{"compound": "trigonal Hg3MgO6Zn2", "space_group": "P3m1", "method": "GGA-PBEsol", "remark": "doubtful: it includes the strain energy of another functional's geometry", "formation energy [eV/atom]": -1.0}
{"compound": "hexagonal Ga2N3Sc", "space_group": "P63mc", "method": "r2SCAN meta-GGA", "remark": "doubtful: it includes the strain energy of another functional's geometry", "formation energy [eV/atom]": -1.0}
{"compound": "tetragonal MgO5Zn4", "space_group": "I-4m2", "method": "r2SCAN meta-GGA", "remark": "doubtful: it includes the strain energy of another functional's geometry", "formation energy [eV/atom]": -1.9}
{"compound": "Ge4AlInN2", "space_group": "P-6m2", "method": "DFT-LDA", "formation energy [eV/atom]": 0.2}